First-principles data

compound; case; method; remark; log10 reaction rate (s⁻¹ per free site, from gas, 1 Torr, 25 °C); log10 reaction rate (s⁻¹ per free site, from gas, 1 Torr, 250 °C); log10 reaction rate (s⁻¹ per free site, from gas, 1 Torr, 600 °C)
amorphous SiO₂ bearing 2.1 trimethylsiloxy groups and 2.1 OH groups per nm²; etch step (*O)3Si(OSi(CH3)3) + H2O(g) → (*O)3Si(OH) + Si(CH3)3(OH)(g) (H2O replacing OSi(CH3)3), at the Si that starts bonded to O at 1.59, O at 1.61, O at 1.65 and O at 1.65 Å, whose 1.59 Å bond breaks, 1.45 nm² cell; transition-state theory on RPBE//r2SCAN+rVV10; "r2SCAN+rVV10 missed its lab check on barriers; one patch of a glass that a learned potential made; one site of one small amorphous model"; -20.1; -10.7; -5.5